PET-OMat-S (machine-learned potential) run on PtHf3S8, neutral Hf vacancy defect (Vac_Hf) (site 1 of 2) in a sheet, relative to the pure elements, supercell of 36 atoms finished: E_f = 8.56 eV
DFT-r2SCAN run on Pd4PtNb (space group Cmmm), neutral Nb vacancy defect (Vac_Nb), relative to the pure elements, supercell of 36 atoms finished: E_f = 2.64 eV
DFT-HSE06 run on Mn5Co6Ge (space group Immm), neutral Mn vacancy (site 1 of 3), 24-atom cell, from the pure elements (remark: doubtful: it includes the strain energy of another functional's geometry) finished: E_f = 0.03 eV
DFT-HSE06 run on SnGe2STe2 (space group P3m1), neutral Te on the S site (Te_S), relative to the pure elements, supercell of 24 atoms (remark: doubtful: it includes the strain energy of another functional's geometry) finished: E_f = 0.21 eV
DFT-r2SCAN run on Heusler AlCo2Nb, neutral Nb on the Co site (Nb_Co), relative to the pure elements, supercell of 32 atoms finished: E_f = 2.56 eV
PET-OMat-S (machine-learned potential) run on Ca4Sn3GeN8 (space group R-3m), neutral Ca vacancy (site 2 of 2), 32-atom cell, from the pure elements finished: E_f = 5.27 eV
DFT-HSE06 run on AlPtTh (space group P31m), neutral Pt vacancy defect (Vac_Pt) (6-fold site), relative to the pure elements, supercell of 54 atoms (remark: doubtful: it includes the strain energy of another functional's geometry) finished: E_f = 4.89 eV
DFT-PBEsol run on Pd4V3 (space group P6/mmm), neutral Pd vacancy defect (Va_Pd) (14-fold site), in the palladium-rich limit, using a cell of 28 atoms finished: E_f = 2.29 eV
DFT-r2SCAN run on Cd3Zn3S4Se2 (space group P1), neutral Se-on-S antisite (site 1 of 2), 36-atom cell, from the pure elements finished: E_f = 0.24 eV
DFT-PBEsol run on RuCr2 (space group Fd-3m), neutral Cr vacancy defect (Vac_Cr), in the ruthenium-rich limit, using a cell of 24 atoms finished: E_f = 1.75 eV
DFT-HSE06 run on SnCsF2Br (space group Cm), neutral Li interstitial (Li_i), relative to the pure elements, supercell of 35 atoms (remark: doubtful: it includes the strain energy of another functional's geometry) finished: E_f = -0.69 eV
r2SCAN+rVV10 run on V5B2Ge (space group I4/mcm), neutral vanadium vacancy defect (Va_V) (14-fold site), relative to the pure elements, supercell of 32 atoms (remark: doubtful: it includes the strain energy of another functional's geometry) finished: E_f = 3.68 eV